NbMoAl6 (P4/mmm, #123), Sn-on-Al substitution (SnAl) (next to 8 Al and 4 Mo), sublattice concentration 1/24
functional: PBE
lattice parameter a: 3.857 Å
c-axis lattice parameter: 8.522 Å
⟨dNN⟩ (dopant site, 12-fold coordination): 2.887 Å
ΔV_atom/V_atom: 1.709 %